Simulation summary

calcium lanthanum indium oxide (Ca₂LaInO) (space group No. 123) by r2SCAN -> formation energy -1.61 eV per atom
LiEuP₃O₉ (space group No. 2) by r2SCAN -> formation energy -2.61 eV per atom
sodium copper neptunium telluride (Na₂Cu₂NpTe₄) (space group No. 2) by r²SCAN+rVV10 -> formation energy -0.80 eV per atom
titanium phosphide (Ti₅P₂) (space group No. 15) by r2SCAN -> formation energy -0.94 eV per atom
Cd₂Ge₃O₈ (space group No. 12) by r2SCAN -> formation energy -1.69 eV per atom
Sr2Ni3F10 (space group C2/m) by r²SCAN+U -> formation energy -3.06 eV per atom
Y₄C₂PH (space group No. 63) by r2SCAN -> formation energy -0.90 eV per atom
La3Au9In2 (space group Immm) by r2SCAN -> formation energy -0.69 eV per atom
Ra4UN4 (space group C2/m) by r²SCAN+rVV10 -> formation energy -0.90 eV per atom
YRuZn4 (space group F-43m) by r2SCAN -> formation energy -0.33 eV per atom
intermetallic SrPdPt₂Ga₄ (space group No. 166) by r2SCAN -> formation energy -0.70 eV per atom
ordered AgIn₀.₅Al₀.₅ (space group No. 25) by r2SCAN -> formation energy 0.02 eV per atom
C₂₀H₁₈CdN₈O₁₀ (space group No. 2) by r²SCAN+rVV10 -> formation energy -0.33 eV per atom
calcium lead sulfide (Ca₅PbS₆) (space group No. 12) by r2SCAN -> formation energy -2.15 eV per atom
Cs₂CeCl₄F₂ (space group No. 12) by r²SCAN+rVV10 -> formation energy -2.84 eV per atom
rubidium lead magnesium fluoride (Rb₃PbMg₂F₉) (space group No. 164) by r2SCAN -> formation energy -3.24 eV per atom